DFT results

[PBEsol] rhombohedral AlCu2AgSc4 (space group R-3m), neutral vacant Sc site (Va(Sc)) (8-fold site), 32-atom simulation cell: density of states N(E) averaged over approximately E_F ± 0.4 eV = 0.816 states/eV per atom
[PET-OMAD-S (machine-learned potential)] Ta3VPt12 (space group Fmm2): atomic volume = 15 A^3/atom
[LDA] orthorhombic silicon diarsenide, Al at the Si position (Al(Si)) (site 1 of 2), 1-in-16 replacement (remark: doubtful: it includes the strain energy of another functional's geometry): energy of substitution = -0.1 eV
[HSE06] Au2Ag6Sb (space group Immm), (010) surface, 13.0 Å film (remark: doubtful: it includes the strain energy of another functional's geometry): specific surface energy = 0.8 J m-2
[PBEsol] (100) orthorhombic Mo3W2V3 surface (space group Immm), slab thickness = 7.7 Å: electron work function = 4.1 eV
[PBEsol] Ru3Rh (space group P63/mmc), Pt substituting for Ru, 1 in 18: energy of substitution = 0.1 eV
[r²SCAN] rhombohedral Al4Ga3P7 (space group R3): length of lattice vector a = 10.23 Å, lattice parameter c = 9.476 Å
[PET-OMat-S+D3(BJ) (machine-learned potential)] orthorhombic Cd3Se2Te (space group Fdd2): atomic volume = 31 A^3/atom
[LDA] monoclinic SnGe3Te4 (space group Pm), neutral H interstitial (H(i)), vs. pure elements, 32 atoms/cell (remark: doubtful: it includes the strain energy of another functional's geometry): defect formation energy = 0.8 eV
[BLYP] monoclinic Ga2Zr4Se3S5 (space group Cm) (remark: doubtful: it includes the strain energy of another functional's geometry): mixing enthalpy with respect to P2/m Zr2GaSe4 and P2/m Zr2GaS4 = 3.688 meV per atom
[r2SCAN+rVV10] orthorhombic InAl3PAsSb2 (space group Amm2): hole conductivity effective mass (directional harmonic mean) = 0.214 m0
[HSE06] tetragonal potassium tetrafluoroargentate (space group I4/mcm), neutral vacant Ag site (Va(Ag)), 24-atom simulation cell: calculated gap between the highest occupied and lowest unoccupied levels = 1.357 eV, net spin magnetization integrated over the cell = 3 Bohr magnetons, maximum spin magnetic moment on a single atom = 0.604 Bohr magnetons
[LDA] CaAgZnSi2 (space group I-4m2), Ni substituting for Ag, 1 in 5 (remark: doubtful: it includes the strain energy of another functional's geometry): energy of substitution = -0.8 eV
[r²SCAN] Pt2NiCuAl6 (space group P3m1): formation energy from the elements = -0.8 eV per atom
[r²SCAN] CaH2PbO2Br2 (space group Cm), (010) surface, 9.7 Å film: ionisation energy = 6.0 eV
[r2SCAN+D3(BJ)] rhombohedral MoLi3O3F3 (space group R3), neutral vacant Mo site (Va(Mo)), 40-atom simulation cell: calculated largest E_g near the Fermi energy = 3.409 eV, calculated gap between the highest occupied and lowest unoccupied levels = 3.409 eV
[PET-OMAD-S (machine-learned potential)] ZrTi3W2Si4 (space group Amm2): atomic volume = 15 A^3/atom
[HSE06] orthorhombic SnPb3Se4 (space group Pmn21): calculated largest E_g near the Fermi energy = 0.441 eV, calculated gap between the highest occupied and lowest unoccupied levels = 0.441 eV
[r²SCAN] (010) orthorhombic PdHfSi2 surface (space group Pmc21), slab thickness = 7.0 Å: specific surface energy = 2.6 J m-2
[HSE06] SrLaAgSe3 (space group P21/m), (100) surface, 22.9 Å film: specific surface energy = 0.7 J m-2
[SCAN+rVV10] orthorhombic NiNbB2 (space group Pnma) (remark: doubtful: the average over energy may be far from the value at the Fermi level itself, and can even change the other way): density of states N(E) averaged over approximately E_F ± 0.4 eV = 0.361 states/eV per atom
[TASK] Ga5AlN3Sb3 (space group Cm): effective mass of electrons = 0.12 m0
[HSE06] tetragonal Ga2AgPt2 (space group P4/mbm), neutral Pt antisite on the Ag site (Pt(Ag)), 30-atom simulation cell: density of states N(E) averaged over approximately E_F ± 0.4 eV = 0.178 states/eV per atom
[mBEEF] triclinic Ni4Ta5P4 (space group P-1): density of states N(E) averaged over approximately E_F ± 0.4 eV = 0.385 states/eV per atom